We ran PBEsol ΔSCF on r²SCAN+rVV10 geometries on a Si atom (in H3OSi; bonded to 2 H and O, and to O of the surface) of the adsorbed product of the step O-SiH2I* + H2O → O-SiH2(OH)* + HI (earlier: SiH2I2 binds at O-H and loses I as HI) on OH-terminated amorphous SiO2 (4.1 OH nm⁻²) (areal coverage of 0.69 per square nanometer) (remark: not checked against measurements; one small patch, and a learned potential made the glass; the surface is metastable, as it has a lower form; the product may have lower forms) and found that its Si 2p3/2 core-level shift relative to Si bonded to 2 H and 2 I in gas-phase SiH2I2 is -0.21 eV.